Computed values

V_O + 2H defect close to the a-HfO2/1L-WS2 interface, 1.1 Å into the amorphous HfO2 from interface 1; HSE06+D3(BJ) (remark: one site in one model; the defect moves or rebonds away from this site; a lower structure may be missing; not checked against measurements); total binding energy with respect to 2 isolated H atoms (positive = stable), with the charge state held at +2: 4.59 eV; binding energy (positive if bound) relative to 2 free H atoms (Fermi level at the CBM of monolayer WS2): 4.59 eV
Ru (ruthenium) (space group No. 194), atomic phosphorus adsorbed on the (0001) surface, unreconstructed, with the B step (close-packed, with a triangular microfacet), on the vicinal (01-19) surface with terraces 10.5 Å wide on average, between A and B steps in turn, one P per 8.1 Å of step, with P at the step, bonded to 1 Ru of the step's foot, 2 Ru of the terrace and 2 Ru of the step's edge; RPBE on rescaled PBEsol geometries (remark: not checked against measurements); ΔE vs. lowest-energy terrace site: -0.30 eV
zircon-type ZrSiO4, rhenium substituting for silicon; DD-RSH-CAM; PL FWHM (300 K, hole capture, initial charge 0): 0.81 eV
m-hafnium oxide, sulfur substituting for oxygen neighboring a vacant oxygen site, charge +1, spin 1/2, on the O site with 3 Hf at a mean 2.08 Å and the O site with 3 Hf at a mean 2.08 Å, about C1 symmetry, nucleus: Hf with 7 O at 2.04 to 2.24 Å, 3.89 Å from the atom with the most spin; DD-PBE0 on HSE06 geometries (remark: hardly checked against measurements for such a metal; the orbital term is left out, and may be large; the isotropic part lacks core polarization); ¹⁷⁷Hf isotropic hyperfine parameter a_iso: 13.4 MHz; axial part (A∥ − A_iso)/2 of the ¹⁷⁷Hf hyperfine tensor: -0.35 MHz
C (carbon) (space group No. 227), magnesium substitutional neighboring a tin substitutional, in its lowest form at each charge; r²SCAN; ΔV_rel (q = +1, EF = EV): 22.8 Å3; Ω_rel for q = +1 with EF at the conduction-band minimum: 23.6 Å3; min. slope of formation energy vs. (001) biaxial tensile strain across orientational variants of the defect, q = +1, EF = VBM: -1174 meV/%; (dE_f/dε_∥)_max over orientations, (001) biaxial strain, tension positive, q = +1, EF = E_VBM: -1128 meV/%; strain derivative of the defect formation energy for uniaxial stress along [110] (tensile strain positive), charge state +1, EF at the VBM, minimum over defect orientations: -754 meV/%; max. dE_f/dε over orientations (uniaxial stress ∥ [110], tensile ε > 0, q = +1, EF = E_VBM): -404 meV/%
c-silicon, aluminum substitutional neighboring a selenium substitutional, in its lowest form at each charge; r²SCAN; defect relaxation volume for q = 0: 8.8 Å3; slope of the defect formation energy versus biaxial strain in the (001) plane (tensile positive) for charge state 0: -67 meV/%; strain sensitivity of the defect formation energy under [110] uniaxial tensile stress, signed minimum over orientations (q = 0): -50 meV/%; strain sensitivity of the defect formation energy under [110] uniaxial tensile stress, signed maximum over orientations (q = 0): -13 meV/%
amorphous In-Ga-O with In:Ga = 1:2, O atom (bonded to 1 In and 2 Ga; 3.95 Å from the defect) at interstitial H (charge -1; as a hydroxyl; nearest metals In at 2.5 Å, In at 2.5 Å, In at 2.5 Å, Ga at 2.9 Å and Ga at 3.1 Å); r²SCAN (remark: such values missed their lab check; a learned potential made the glass; metals trap two of the electrons, and in HSE06 such forms are almost never as stable as charge +1; includes a lasting rearrangement of the glass); C_Q(¹⁷O): 4.16 MHz; quadrupole asymmetry parameter η: 0.89
V at the Σ9 (114)[1-10] symmetric tilt grain boundary in bcc Mo, one solute atom per 0.84 nm²; r²SCAN (remark: only its sign was checked against measurements); free-surface minus interface segregation energy per solute atom (Rice-Wang, negative = embrittling), with the most stable site on either fracture surface: 0.12 eV; work of separation with solute minus that without, per area (solute at the most stable site of either fracture surface): 0.02 J m⁻²
zinc-doped Si3Ge (P-4m2) containing 7.5×10²⁰ cm⁻³ of substitutional Zn_Ge (6.25% of that sublattice), ordered alloy, periodic array of neutral dopants, at the undoped r2SCAN lattice, no spin-orbit coupling; TASK on r²SCAN geometries (remark: not checked against measurements); shift caused by doping in the lowest of the levels split from the top of the valence band: -0.798 eV; weight of the lowest split VBM level in the spectral function: 13 %; doping-induced shift of the second-lowest VBM-derived level: 0.280 eV; spectral weight carried by the second-lowest component of the split valence band maximum: 86 %
InSb (F-43m) at a substitutional Te doping level of 9.0×10²⁰ cm⁻³ (Sb-site dopant fraction x = 6.25%), periodic array of neutral dopants, at the undoped r2SCAN+rVV10 lattice, no spin-orbit coupling; HSE06 on r²SCAN geometries (remark: not checked against measurements; the sampled k-points may miss some valleys); Fermi energy measured from the bottom of the conduction band in the dopant-free host with as many added electrons and a uniform neutralizing background: 1.131 eV
amorphous In-Ga-O with In:Ga = 3:1, In atom (neighbours O at 2.09, 2.14, 2.21, 2.24 and 2.28 Å; H at 1.84 Å; nearest metal Ga at 3.09 Å; 1.84 Å from the defect) at an O vacancy holding two H (charge 0; as two H on metals; the missing O was bonded to 3 In and 1 Ga; nearest metals In at 2.1 Å, Ga at 2.2 Å, In at 2.3 Å, In at 2.4 Å and In at 3.3 Å); LAK ΔSCF on r²SCAN geometries (remark: not checked against measurements; a learned potential made the glass); In 3d core-level shift (CLS) from the mean In binding energy in the pristine film: -0.36 eV
3-atom zinc nucleus on the clean GaN(10-10) surface, lowest form found, unreacted with the surface; GGA-PBEsol (remark: the same calculation in r2SCAN+rVV10 missed its lab check; the flat form isn't level); Eb = [n E_adatom/slab − E_cluster/slab − (n − 1) E_slab]/n: 0.07 eV; ΔE for detaching one adatom to infinite separation on the surface: 0.18 eV; energy per atom relative to the bulk metal: 0.49 eV; Eb = (E_slab + n E_atom − E_cluster/slab)/n: 1.09 eV
diffusion of the Si self-interstitial along the (113) twin boundary in C54 TiSi2, with a the shortest axis and c the longest; r²SCAN (remark: not checked against measurements); migration energy barrier in the [1-10] direction: 0.91 eV; migration barrier in the plane, perpendicular to [1-10]: 0.97 eV; lowest-direction migration energy relative to bulk: 0.84 eV; migration barrier in the easiest direction minus the bulk's, plus the segregation energy: -1.14 eV
PtSSe (Se-Pt-S from the bottom) on SnS2 bilayer midway between AbC AbC and AbC BcA stacking, sites lettered from the bottom, anions in capitals, strained to a common lattice; rev-vdW-DF2 (remark: not checked against measurements); electrostatic potential difference (vacuum above minus vacuum below): -703.8 mV
clean (111) facet of bixbyite-structured In2O3, surface In atom (bonded to 4 O, and to O of the adsorbate; 0.9 Å below the adsorbate-free surface's top heavy atom) beside adsorbed atomic O, coverage 0.56 per nm²; PBEsol ΔSCF on r²SCAN+rVV10 geometries (remark: a bond of the surface opens); binding energy offset of the indium 3d5/2 photoemission peak from the substrate's own peak: -0.22 eV
atomic C adsorbed on Si-terminated tetragonal WSi2(112) precovered with 9.6 CO per nm², 1.24 nm² cell; rev-vdW-DF2 (remark: the surface itself rearranges; the layer rearranges into a lower form than its reference; an adsorbed state may be short-lived; the layer has a lower arrangement that the search missed; the search may have missed a lower arrangement of the layer; may include a further rebuilding of the surface; the layer is metastable); q_Bader(ads): -2.43 e; ΔΦ (after minus before adsorption): -0.35 eV; highest adsorbate normal-mode frequency (harmonic approximation): 760 1/cm